When TiZnIn2 [P4/mmm] is calculated with PET-OMAD-S (machine-learned potential), the formation energy is -0.15 eV per atom.